Simulation summary

With r2SCAN molecular dynamics, we obtain for the recoil ejection of O from the surface of amorphous Al2O3 bearing F, in a rearranged configuration (T = 0 K, cell area A = 1.11 nm², E_recoil = 10.96 eV, outward and ⊥ surface, O bound to 2 substrate Al atoms, height −2.28 Å relative to the topmost atom, single trajectory) (remark: a learned potential made the glass) an outward normal displacement of O at t = 4.78 fs of 0.54 angstrom, an outward normal displacement of O at t = 10.21 fs of 1.07 angstrom, an outward normal displacement of O at t = 15.92 fs of 1.50 angstrom, an outward normal displacement of O at t = 25.48 fs of 2.02 angstrom, an outward normal displacement of O at t = 38.09 fs of 2.52 angstrom and an outward normal displacement of O at t = 57.62 fs of 3.04 angstrom.
With rev-vdW-DF2, we obtain for a bilayer of boron phosphide on WSSe (S-W-Se from the bottom) in AbA Cb stacking (site order bottom to top, uppercase = anion, coherently strained layers) (remark: not checked against measurements) a valence band edge referenced to the upper vacuum level of -5.012 eV and a CBM vs. vacuum (top surface) of -4.442 eV.
With DFT (PBEsol), we obtain for the band of the O-H stretch of weakly hydrogen-bonded OH bonded to two Hf (the lower in wavenumber of 2 such; one mode per cell) at the reacting site after the step O-H* + HfCl4 → O-HfCl3* + HCl on amorphous HfO2 with a surface OH density of 6.7 nm⁻² (supercell cross-section 1.2 nm²) (remark: such values missed their lab check in r2SCAN+rVV10; one small patch, and a learned potential made the glass; the product may have lower forms) a harm. freq. of 3471 cm-1.
Calculations on the gas-phase protolysis Cu(acac)2 + HN(CH3)2 → Cu(N(CH3)2)(acac) + Hacac (Hacac: acetylacetone (enol), acac: acetylacetonate) with transition-state theory with Eckart tunneling on PW6B95-D3(BJ)//ωB97X-D3(BJ) (remark: the same calculation in ωB97M-V missed its lab check on rates) yield a log10 of the high-pressure-limit rate constant (cm³ molecule⁻¹ s⁻¹) at 100 °C of -24.6, a log10 of the high-pressure-limit rate constant (cm³ molecule⁻¹ s⁻¹) at 200 °C of -22.3, a log10 of the high-pressure-limit rate constant (cm³ molecule⁻¹ s⁻¹) at 300 °C of -20.8 and a log10 of the high-pressure-limit rate constant (cm³ molecule⁻¹ s⁻¹) at 400 °C of -19.8.
Calculations on the band of the Si-H stretch of SiH bonded to three Si (2 modes per cell) beside the reacting site before the step AsH3(g) → AsH2* + H* (at two bonded surface atoms (bare Ge and bare Ge)) on otherwise H-passivated (110) surface of Si (supercell cross-section 1.3 nm²) with rev-vdW-DF2 yield a mean internuclear distance r of the bonds taking part in the stretch of 1.509 angstrom.
Calculations on N absorbed interstitially just under the (0001) surface of Ti (areal nitrogen concentration 1.9 nm⁻², lowest-energy configuration with the atom 2.15–4.3 Å below the surface) with rev-vdW-DF2 (remark: this method missed its lab check on pure metals; magnetic, but relaxed without spin) yield an absorption energy of N relative to NH3(g) − 3/2 H2(g) (negative = exothermic) of -3.29 eV and an energy difference ΔE with respect to N at the surface adsorption site of -1.03 eV.
With DFT (r2SCAN), we obtain for hexagonal CdSe (cadmium(II) selenide) [P6_3mc] (wurtzite, (10-10)[-12-10] shear, all other stress components relaxed) a shear stress based on instantaneous area at a shear strain γ of 1.4% of 0.20 GPa, a shear stress based on instantaneous area at a shear strain γ of 3.5% of 0.50 GPa, a shear stress based on instantaneous area at a shear strain γ of 7% of 0.96 GPa, a shear stress based on instantaneous area at a shear strain γ of 10.5% of 1.36 GPa, a shear stress based on instantaneous area at a shear strain γ of 14% of 1.69 GPa and a shear stress based on instantaneous area at a shear strain γ of 17.5% of 1.94 GPa.
With harmonic transition-state theory on optB88-vdW//rev-vdW-DF2, we obtain for H transfer from adsorbed HCHO to the surface, leaving adsorbed HCO, on Ru(0001) already bearing 1.9 MeCp ligands per square nanometer (cell cross-section 1.59 nm^2) (remark: the same calculation in rev-vdW-DF2 missed its lab check on clean surfaces' barriers; an adsorbed state may be short-lived) a log10(k_rev/s⁻¹) at 300 °C, per site at unit coverages of 7.0.
Calculations on a shorted metal-ferroelectric-metal structure of Pca2_1 Hf0.5Zr0.5O2(001) with Pt(110) as top and bottom electrodes (ferroelectric: ordered alloy, 8 cation layers, single domain, electrodes: FCC Pt strained to the ferroelectric, interfaces: abrupt, polarization reference: cubic fluorite) with TASK on r2SCAN+rVV10 geometries (remark: not checked against measurements; the electrode is strained by up to 5.7%; an electrode reconstructed) yield an out-of-plane electric field in the film (negative when opposite to the polarization) of 4.9 MV/cm.
With optB88-vdW//rev-vdW-DF2, we obtain for the reaction Ir(EtCp)(CO)2* → Ir(EtCp)(CO)* + CO* on Ir(111) precovered with 5.6 CO per nm² (1.61 nm² cell) (remark: the same calculation in rev-vdW-DF2 missed its lab check on clean surfaces' barriers; it binds differently on the clean surface) a ΔEa,app (covered − clean), with gas-phase reference states of 0.80 eV.
With LAK with a full core hole on r2SCAN geometries, we obtain for an O atom (neighbours In at 2.08 Å (which has 5 O), In at 2.14 Å (6 O), In at 2.21 Å (6 O), In at 2.30 Å (6 O)) in amorphous indium-zinc oxide (5:1 In:Zn) (defect-free, melt-quenched sample 5, broadened by 1 eV, energy scale aligned to the experimental peak of ZnO) (remark: not checked against measurements; a learned potential made the glass) an O K-edge absorption intensity at the top of peak 1 of 2 (as a cross section) of 1.14 Mb and a σ_peak (O K-edge, 2nd of 2 peaks) of 0.63 Mb.
Calculations on a nearest-neighbor Si_Hf–La_Hf pair in hafnon (hafnium(IV) silicate) (charge -2, spin 1/2, about C1 symmetry, nucleus: O with 1 Si at 1.59 Å and 1 Hf at 2.09 Å, 2.66 Å from the atom with the most spin) with hybrid DFT (HSE06) yield a ¹⁷O principal hyperfine coupling constant (smallest in magnitude) of -74.4 MHz, a ¹⁷O A-tensor eigenvalue of intermediate magnitude of -74.5 MHz, a principal component of A(¹⁷O) with the largest absolute value of -92.9 MHz and a core spin-polarisation contribution to A_iso(¹⁷O) of 3.66 MHz.